DFT results

Q: What does harmonic transition-state theory on optB88-vdW//rev-vdW-DF2 give for the reaction AlH(N(CH3)2)* → AlH* + N(CH3)2* on Al-terminated θ-CuAl2(001) (remark: the same calculation in rev-vdW-DF2 missed its lab check on barriers; the surface itself rearranges)?
A: The log10 k_fwd (s⁻¹) at 200 °C is 3.6, the log10 k_fwd (s⁻¹) at 300 °C is 5.4, the log10 k_fwd (s⁻¹) at 400 °C is 6.7 and the log10 of the reverse reaction rate per site in s⁻¹ at unit coverages and 300 °C is 9.0.

Task: estimate the harmonic transition-state theory on RPBE//rev-vdW-DF2 result for the Al(CH₃)₃Cl + TaCl₄ → Al(CH₃)₂Cl + Ta(CH₃)Cl₄ reaction with all species adsorbed on Al-terminated Al₃Ta(110) (remark: the program warned about an electronic state).
Answer: log10 of the forward reaction rate per site in s⁻¹ at unit coverages and 200 °C -3.6, log10 of the forward reaction rate per site in s⁻¹ at unit coverages and 300 °C -0.9 and log10 of the forward reaction rate per site in s⁻¹ at unit coverages and 400 °C 1.0

Task: estimate the harmonic transition-state theory on RPBE//rev-vdW-DF2 result for the reaction AlH2(dmap)* → AlH2* + dmap* on Cu(111) (dmap: 1-dimethylamino-2-propoxide) (remark: only an estimate, as no saddle converged; further bonds break past the saddle).
Answer: log10 k_fwd (s⁻¹) at 200 °C -9.8, log10 k_fwd (s⁻¹) at 300 °C -5.9, log10 k_fwd (s⁻¹) at 400 °C -3.1, log10 of the reverse reaction rate per site in s⁻¹ at unit coverages and 300 °C 11.2 and log10 of the reactive sticking coefficient at 300 °C -19.0

Q: What does harmonic transition-state theory on RPBE//rev-vdW-DF2 give for CH₃CH* dissociation to CH₂CH* + H* on Si-terminated PtSi(011) (cell axes ordered b < a < c)?
A: The log10 k_fwd (s⁻¹) at 200 °C is 10.9, the log10 k_fwd (s⁻¹) at 300 °C is 11.2, the log10 k_fwd (s⁻¹) at 400 °C is 11.5 and the log10 of the reverse reaction rate per site in s⁻¹ at unit coverages and 300 °C is 3.9.

Task: estimate the harmonic transition-state theory on RPBE//rev-vdW-DF2 result for the surface reaction CH₃C(ads) → CH₃(ads) + C(ads) on Si-terminated IrSi(011) (lattice constants b < a < c).
Answer: log10 k_fwd (s⁻¹) at 200 °C -9.5, log10 k_fwd (s⁻¹) at 300 °C -5.6, log10 k_fwd (s⁻¹) at 400 °C -2.8 and log10 of the reverse reaction rate per site in s⁻¹ at unit coverages and 300 °C -1.6

Q: What does harmonic transition-state theory on optB88-vdW//rev-vdW-DF2 give for SiBr₂Cl₂* dissociation into SiBrCl₂* and Br* on the Si-terminated C49-TiSi₂(021) surface (a < c < b) (remark: the same calculation in rev-vdW-DF2 missed its lab check on barriers; the saddle is mainly another motion than the bond's breaking)?
A: The log10 k_fwd (s⁻¹) at 200 °C is 7.0, the log10 k_fwd (s⁻¹) at 300 °C is 8.0, the log10 k_fwd (s⁻¹) at 400 °C is 8.7, the log10 of the reverse reaction rate per site in s⁻¹ at unit coverages and 300 °C is -3.3 and the log10 of the reactive sticking coefficient at 300 °C is -4.8.

Task: estimate the harmonic transition-state theory on optB88-vdW//rev-vdW-DF2 result for the decomposition of adsorbed Al(N(CH₃)₂)(Me-amd) to adsorbed Al(Me-amd) and adsorbed N(CH₃)₂ on the Al/Co-terminated (110) surface of CoAl (Me-amd: N,N'-dimethylacetamidinate) (remark: the same calculation in rev-vdW-DF2 missed its lab check on barriers).
Answer: log10 k_fwd (s⁻¹) at 200 °C 4.8, log10 k_fwd (s⁻¹) at 300 °C 6.2, log10 k_fwd (s⁻¹) at 400 °C 7.2 and log10 of the reverse reaction rate per site in s⁻¹ at unit coverages and 300 °C 8.8

Task: estimate the harmonic transition-state theory on rev-vdW-DF2 result for the elementary step COOH* → CO* + OH* over (Ni,Si)-terminated NiSi(010) indexed with b < a < c (remark: this method missed its lab check on barriers; the saddle is mainly another motion than the bond's breaking).
Answer: log10 k_fwd (s⁻¹) at 200 °C 7.0, log10 k_fwd (s⁻¹) at 300 °C 8.2, log10 k_fwd (s⁻¹) at 400 °C 9.0 and log10 of the reverse reaction rate per site in s⁻¹ at unit coverages and 300 °C 0.1